{"formula": "HCOOH* → HCOO* + H* step on ruthenium(10-15) carrying 2.4 preadsorbed N,N'-dimethylacetamidinate (Me-amd) ligands per nm²", "case": "1.69 nm² cell, Me-amd: N,N'-dimethylacetamidinate", "xc": "harmonic transition-state theory on optB88-vdW//rev-vdW-DF2", "remark": "the same calculation in rev-vdW-DF2 missed its lab check on clean surfaces' barriers; any barrier to entering the layer is left out", "log10 of the reactive sticking coefficient at 300 °C, neglecting site blocking by the layer": 0.0}